Computed values

Task: estimate the r2SCAN+U result for NaTl<sub>2</sub>CuF<sub>8</sub> in P-1, No. 2.
Answer: N(E<sub>F</sub>) with SOC 0.11 per eV per atom

Q: What does r²SCAN give for Fe<sub>4</sub>CoIr<sub>7</sub> in P-3m1, No. 164?
A: The N(E<sub>F</sub>) with SOC is 0.89 per eV per atom and the cohesive energy with SOC is 5.71 eV atom⁻¹.

Task: estimate the r2SCAN+rVV10 result for CsCoAmSe3 in Cmcm.
Answer: N(E<sub>F</sub>) with SOC 0.52 per eV per atom

Q: What does r²SCAN give for Ba<sub>2</sub>Pd<sub>4</sub>ZnSn<sub>3</sub> in P-4m2, No. 115?
A: The N(E<sub>F</sub>) with SOC is 0.53 per eV per atom.

Q: What does r²SCAN give for LiCeHf<sub>2</sub>N<sub>4</sub> in Cmcm, No. 63?
A: The N(E<sub>F</sub>) with SOC is 0.23 per eV per atom.

Task: estimate the r2SCAN+rVV10 result for Y<sub>6</sub>Sb<sub>2</sub>Te<sub>3</sub>S in C2/m, No. 12.
Answer: N(E<sub>F</sub>) with SOC 0.30 per eV per atom

Q: What does r²SCAN give for MgRuIr<sub>6</sub> in P4/mmm, No. 123?
A: The N(E<sub>F</sub>) with SOC is 0.69 per eV per atom and the cohesive energy with SOC is 5.91 eV atom⁻¹.

Task: estimate the r²SCAN result for Ca<sub>3</sub>Mg<sub>2</sub>Pt<sub>3</sub>In in Amm2, No. 38.
Answer: N(E<sub>F</sub>) with SOC 0.41 per eV per atom